Simulation summary

Compound; Space group; Theory; Result
trigonal YCaRbBr6; P-31c; r2SCAN+rVV10; "principal EFG component V_zz at the Rb site -0.114 ×10²¹ V/m²; EFG asymmetry parameter η at the Rb site 0.00; absolute value of the nuclear quadrupole coupling constant of rubidium 0.367 MHz; position of the highest-frequency peak in the rubidium NQR spectrum 0.183 MHz; principal EFG component V_zz at the Ca site 0.077 ×10²¹ V/m²; EFG asymmetry parameter η at the Ca site 0.00"
tetragonal AuK3O2; P4_2/mnm; DFT (r2SCAN); "principal EFG component V_zz at the O site 9.14 ×10²¹ V/m²; EFG asymmetry parameter η at the O site 0.07; absolute value of the nuclear quadrupole coupling constant of oxygen 5.66 MHz; position of the highest-frequency peak in the oxygen NQR spectrum 1.70 MHz"
rhombohedral Li2ZnC2O6; R-3; DFT (r2SCAN); "principal EFG component V_zz at the Li site 0.059 ×10²¹ V/m²; EFG asymmetry parameter η at the Li site 0.00; absolute value of the nuclear quadrupole coupling constant of lithium 0.057 MHz; position of the highest-frequency peak in the lithium NQR spectrum 0.028 MHz; principal EFG component V_zz at the Zn site -1.46 ×10²¹ V/m²; EFG asymmetry parameter η at the Zn site 0.00"
trigonal TiYSbO6; P-31c; DFT (r2SCAN); "principal EFG component V_zz at the Sb site 2.64 ×10²¹ V/m²; EFG asymmetry parameter η at the Sb site 0.00; absolute value of the nuclear quadrupole coupling constant of antimony 34.7 MHz; position of the highest-frequency peak in the antimony NQR spectrum 10.4 MHz; principal EFG component V_zz at the O site 6.36 ×10²¹ V/m²; EFG asymmetry parameter η at the O site 0.54"